ZnF2(110) surface, reaction Zn(acnac)* + F* + Hacnac(g) → Zn(acnac)2* + HF(g) (acnac = 4-iminopent-2-en-2-olate) at a top Zn atom (originally bonded to 5 F), simulation cell with a 1.65 nm² cross-section parallel to the surface by ωB97M-V//r2SCAN+rVV10 (remark: not checked against measurements; a state may be metastable) => reaction energy of the ligand's uptake 0.49 eV
bare NiO(100), etch step PF3(g) → F (on 1 Ni) + PF2 (on 1 O), which forms POF2, where the POF2 is held as an anion (PF3 breaking its P-F bond), 1.38 nm² cell by transition-state theory on HSE06-D3(BJ)//r2SCAN+rVV10 (remark: not checked against measurements; no Hubbard U) => log10 of the rate of crossing the barrier in s⁻¹ (from the gas at 1 Torr, per free site, 25 °C) -3.0, log10 of the rate of crossing the barrier in s⁻¹ (from the gas at 1 Torr, per free site, 250 °C) -1.1, log10 of the rate of crossing the barrier in s⁻¹ (from the gas at 1 Torr, per free site, 600 °C) 0.1, log10 of the rate constant of crossing the barrier in s⁻¹ (from an intermediate, 25 °C) -4.2, log10 of the rate constant of crossing the barrier in s⁻¹ (from an intermediate, 250 °C) 3.5, log10 of the rate constant of crossing the barrier in s⁻¹ (from an intermediate, 600 °C) 7.5
initially clean Mo(110) with 10.7 H atoms added per nm², recoil ejection of H from the surface, hydrogen at the very top of the slab, attached through 3 H–Mo bonds, recoiling perpendicularly outward, 0 K, 0.84 nm² cell by PBEsol on r2SCAN geometries (remark: the same calculation in r2SCAN missed its lab check on differences between elements' cohesive energies) => frozen-atom removal energy (to take neutral H far away with every atom frozen) 3.27 eV
(001) facet of monoclinic-phase ZrO2, fluorinated to 7.5 bridging F per nm², surface Zr atom (bonded to 4 O and 2 F, and to Cl of the adsorbate; 0.9 Å below the adsorbate-free surface's top heavy atom) beside reacted SiMe3Cl (split into C3H9Si (on O) and Cl (on Zr)), 0.93 nm⁻² coverage by PBEsol ΔSCF on r2SCAN+rVV10 geometries (remark: its lab check passed, but had no case like this; its calibration, in a metal, may not carry over; other products may be lower; less sure for a transition metal in a compound) => core-level Zr 3d5/2 binding energy (from the vacuum level of the adsorbate-free surface, calibrated to one measured line) 187.76 eV